DFT results

a-HfO2 surface covered with fluorine at 6.7 atoms/nm², reaction HfCl4 → HfCl3* + Cl*, 1.19 nm² cell by r²SCAN+rVV10 (remark: one patch of a glass that a learned potential made; the slab has a lower form) -> r(Hf–F) for the bond formed, product structure 2.09 angstrom, r(Cl–Hf) for the bond formed, product structure 2.41 angstrom